At the MACE-MPA-0 (machine-learned potential) level, monoclinic Ag₅Cl₄Br (C2/m) ((001) biaxial strain, ε = -3%) shows a mean atomic volume of 22.6 A^3/atom.